DFT results

Formula & Space group & Case & Theory & Result \\
\hline
Sr3CaS4 & Cmmm & - & MS0 & formation energy -2.35 eV/atom \\
CoIrPt8 & P4/m & - & GGA-PBEsol & net magnetic moment 0.37 μB/atom \\
Mg2Cu2AsP & Imma & - & MACE-MPA-0 (machine-learned potential) & shear modulus (Hill average) 35.54 GPa; Young's modulus (Hill average) 94.05 GPa; highest zone-centre vibration of the computed cell 283.4 cm⁻¹; energy of mixing from MgCuAs and MgCuP in the P4/nmm structure 5.409 meV/atom; Poisson's ratio (Hill average) 0.323; longitudinal speed of sound in a polycrystal 5.282 km/s \\
NaBaSF & P4/nmm & +3.6% [001] uniaxial strain & TM & energy relative to the unstrained cell 3.324 meV/atom; uniaxial stress, positive in tension 1.553 GPa \\